When the (100) surface of Na2LiPSe4 (I-4) (3.6 Å film) is calculated with hybrid DFT (HSE06), the computed energy gap is 3.0 eV.